Calculated properties

[HSE06-D3(BJ)//r2SCAN+rVV10] amorphous SiO2 with 4.1 OH/nm², reaction Ru(dmbd)(CO)3 → Ru(dmbd)(CO)2* + CO (Ru(dmbd)(CO)3 = tricarbonyl(2,3-dimethylbutadiene)ruthenium) at a full inhibitor layer of butylphosphonic acid (bound by BuPO3H2 + OH* → PC4H10O3* + H2O; 3.4 per nm²), in-plane cell area 1.45 nm² (remark: not checked against measurements; from a constrained structure, not a true saddle; one patch of a glass that a learned potential made; the slab has a lower form): transition-state level, with the zero of energy at the separated reactants = 4.98 eV, activation barrier from the adsorbed state = 5.75 eV
[RPBE//r2SCAN+rVV10] clean Ru(0001), reaction C5HF6O2* + H2O → Hhfac + OH* at a full inhibitor layer of hexafluoroacetylacetone (enol) (bound by Hhfac → C5HO2F6* + ½ H2; 2.5 per nm²), in-plane cell area 1.57 nm² (remark: r2SCAN+rVV10 missed its lab check on layers' densities and losses): transition-state level, with the zero of energy at the separated reactants = 0.82 eV, reaction energy before product desorption, relative to the separated reactants = 0.82 eV, energy of the separated products relative to the separated reactants = -1.52 eV, energy of desorption of the volatile product = -2.34 eV
[r2SCAN+rVV10] clean W(110), reaction [C2H5O]* + Mo(PhEt)2 → [C2H5O]Mo(PhEt)* + PhEt (Mo(PhEt)2 = bis(ethylbenzene)molybdenum) at a full inhibitor layer of ethanol (bound by EtOH → C2H5O* + ½ H2; 6.7 per nm²), less one molecule per cell,, in-plane cell area 1.48 nm² (remark: not checked against measurements; from a constrained structure, not a true saddle; the reference layer relaxed to a lower form): transition-state level, with the zero of energy at the separated reactants = 2.45 eV, activation barrier from the adsorbed state = 2.97 eV
[HSE06-D3(BJ)//r2SCAN+rVV10] amorphous Al2O3 with 7.2 OH/nm², reaction [C6H5S]* + Mo(CO)6 → [C6H5S]Mo(CO)5* + CO at a full inhibitor layer of benzenethiol (bound by PhSH + OH* → C6H5S* + H2O; 2.7 per nm²), in-plane cell area 1.11 nm² (remark: not checked against measurements; from a constrained structure, not a true saddle; one patch of a glass that a learned potential made; the slab has a lower form): transition-state level, with the zero of energy at the separated reactants = 0.38 eV, activation barrier from the adsorbed state = 1.35 eV